We ran HSE06 on the (110) surface of Sc5Ir4Pd in P4/mmm (4.5 Å film) (remark: doubtful) and found that its DOS near E_F (about ±0.2 eV) is 0.303 states/eV per atom.
When the (010) surface of MoPtPd in Imm2 (9.8 Å film) is calculated with r²SCAN+SOC, the DOS near E_F (about ±0.2 eV) is 0.882 states/eV per atom.
When tetragonal HfMn2Ti3 in P4/mmm is calculated with HISS, the DOS near E_F (about ±0.2 eV) is 0.629 states/eV per atom.
When monoclinic Au4HfSc in C2/m is calculated with optB88-vdW, the DOS near E_F (about ±0.2 eV) is 0.204 states/eV per atom.
We ran LDA on monoclinic Ni3Ru4 in C2/m and found that its DOS near E_F (about ±0.2 eV) is 1.112 states/eV per atom.
When a (100) slab of Ni5Rh4 (about 8 Å thick ({110} on the underlying cubic axes)) is calculated with r2SCAN, the DOS near E_F (about ±0.2 eV) is 1.062 states/eV per atom, the spin polarization near the Fermi level is -51.32 % and the max. atomic spin moment m_s is 1.184 μ_B.
When an orthorhombic Co3TaTi2(001) slab in Imma (11.8 Å film) is calculated with PBEsol, the DOS near E_F (about ±0.2 eV) is 1.021 states/eV per atom.
When tetragonal Ge2Ni2Yb in I4/mmm is calculated with r2SCAN (remark: doubtful), the DOS near E_F (about ±0.2 eV) is 1.416 states/eV per atom.
We ran PBEsol on a (100) slab of AuTi (about 14 Å thick, with Cu for the outermost Au) and found that its DOS near E_F (about ±0.2 eV) is 1.125 states/eV per atom, its spin polarization near the Fermi level is 11.47 % and its max. atomic spin moment m_s is 1.044 μ_B.
When a hexagonal Be2Hf(11-20) slab in P6/mmm (3.8 Å film) is calculated with r2SCAN, the DOS near E_F (about ±0.2 eV) is 0.998 states/eV per atom.
When a tetragonal P2ScZr(110) slab in P4/mmm (10.5 Å film) is calculated with PBEsol, the DOS near E_F (about ±0.2 eV) is 0.279 states/eV per atom.
When the (100) surface of LaRh2Si2N in I4/mmm (4.0 Å film) is calculated with PBEsol, the DOS near E_F (about ±0.2 eV) is 0.588 states/eV per atom.
When a monoclinic Ir2La5Zn5(100) slab in C2/m (5.7 Å film) is calculated with HSE06, the DOS near E_F (about ±0.2 eV) is 0.513 states/eV per atom.
We ran PBEsol on the (110) surface of ScAgCuIn in F-43m (6.9 Å film) and found that its DOS near E_F (about ±0.2 eV) is 0.688 states/eV per atom.
When a tetragonal CrHf2N3(001) slab in I4/mmm (13.1 Å film) is calculated with PBEsol, the DOS near E_F (about ±0.2 eV) is 0.353 states/eV per atom, the spin polarization near the Fermi level is 7.34 % and the max. atomic spin moment m_s is 2.333 μ_B.
We ran PBEsol on SrRuGa in P4/nmm and found that its DOS near E_F (about ±0.2 eV) is 0.696 states/eV per atom, its G_H is 23.16 GPa, its aggregate Young's modulus Y (VRH) is 59.09 GPa, its elastic constant C11 is 110.5 GPa, its elastic constant C12 is 57.04 GPa and its elastic constant C13 is 20.76 GPa.
When orthorhombic RhTi7 in Immm is calculated with BEEF-vdW, the DOS near E_F (about ±0.2 eV) is 1.409 states/eV per atom.
We ran PBEsol on a tetragonal CTiV(110) slab in I-42d (7.3 Å film) and found that its DOS near E_F (about ±0.2 eV) is 0.882 states/eV per atom, its spin polarization near the Fermi level is 15.04 % and its max. atomic spin moment m_s is 0.938 μ_B.
When orthorhombic Pd3Te2 in Ibam is calculated with HSE06, the DOS near E_F (about ±0.2 eV) is 0.468 states/eV per atom.
When a tetragonal AuBaGa2Zn(100) slab in I-4m2 (6.9 Å film) is calculated with r2SCAN, the DOS near E_F (about ±0.2 eV) is 0.601 states/eV per atom.
We ran PBEsol on a (110) slab of MoNi2Zn (about 7 Å thick, with Cr for the outermost Mo) and found that its DOS near E_F (about ±0.2 eV) is 0.787 states/eV per atom, its spin polarization near the Fermi level is 18.56 % and its max. atomic spin moment m_s is 2.688 μ_B.
When tetragonal IrLaOSb in P4/nmm is calculated with PBEsol, the DOS near E_F (about ±0.2 eV) is 0.335 states/eV per atom, the G_H is 51.31 GPa, the aggregate Young's modulus Y (VRH) is 130.7 GPa, the elastic constant C11 is 199.6 GPa, the elastic constant C12 is 84.14 GPa and the elastic constant C13 is 71.02 GPa.
When a hexagonal Au2Sb(0001) slab in P6_3/mmc (4.3 Å film) is calculated with HSE06 (remark: doubtful), the DOS near E_F (about ±0.2 eV) is 0.547 states/eV per atom.
When a tetragonal AgAl3(100) slab in P4/nmm (10.1 Å film) is calculated with r²SCAN+D4, the DOS near E_F (about ±0.2 eV) is 0.373 states/eV per atom.
We ran r2SCAN on the (100) surface of ScGeTe in P4/nmm (9.6 Å film) (remark: doubtful) and found that its DOS near E_F (about ±0.2 eV) is 0.506 states/eV per atom.
We ran SOGGA on the (110) surface of Ba4Mg5La in P4/mmm (8.9 Å film) and found that its DOS near E_F (about ±0.2 eV) is 1.306 states/eV per atom.
We ran LDA on rhombohedral Ir4Ru in R-3m and found that its DOS near E_F (about ±0.2 eV) is 0.918 states/eV per atom.
When a monoclinic Ge2Hf2Ni(010) slab in C2/m (7.8 Å film) is calculated with GAM, the DOS near E_F (about ±0.2 eV) is 0.771 states/eV per atom.
We ran optB88-vdW on a tetragonal CaLaS2(110) slab in P4/mmm (8.6 Å film) (remark: doubtful) and found that its DOS near E_F (about ±0.2 eV) is 0.299 states/eV per atom.
When tetragonal BiCoLa3 in I4/mcm is calculated with PBEsol, the DOS near E_F (about ±0.2 eV) is 0.701 states/eV per atom.
When an ultrathin sheet of monoclinic NbTe6Zr2 in C2/m (1 layer) is calculated with rVV10, the DOS near E_F (about ±0.2 eV) is 0.573 states/eV per atom.
We ran BEEF-vdW on tetragonal CaMnRuSi2 in I-4m2 and found that its DOS near E_F (about ±0.2 eV) is 0.476 states/eV per atom, its spin polarization near the Fermi level is -3.73 % and its max. atomic spin moment m_s is 2.629 μ_B.